DFT results

formula; space group; system; method; remark; result
NbWAlC; No. 164; neutral aluminum-on-carbon antisite (AlC) (next to 6 W), supercell of 32 atoms; r2SCAN; -; DOS within ~0.4 eV of EF 0.371 states/eV per atom
Mg3Ni4P4; C2/m; Cu substituting for Ni, 1 in 12; rev-vdW-DF2; -; DOS within ~0.4 eV of EF 0.409 states/eV per atom
Mg2NbIn; No. 123; neutral indium vacancy (VIn), supercell of 32 atoms; HISS; -; DOS within ~0.4 eV of EF 0.348 states/eV per atom
Ru3CuAl6; No. 38; -; PBEsol; -; DOS within ~0.4 eV of EF 0.345 states/eV per atom
La2Mo2O7; I41/amd; N substituting for O (next to 4 La), 1 in 28; HSE06; doubtful: the cells may differ in a second way, such as a distortion that only some of them made, so their differences needn't come from the stated change; "DOS within ~0.4 eV of EF 0.109 states/eV per atom; largest local magnetic moment (spin contribution) 1.378 μB"
Rh2PdSb; I4/mmm; Pt substituting for Rh, 1 in 16; HSEsol; -; DOS within ~0.4 eV of EF 0.583 states/eV per atom
HfZrAg2; No. 99; -; LAK; -; DOS within ~0.4 eV of EF 0.489 states/eV per atom
ScCoBN; No. 129; indium on the scandium site (InSc), 1-in-8 replacement; mBEEF; -; DOS within ~0.4 eV of EF 0.279 states/eV per atom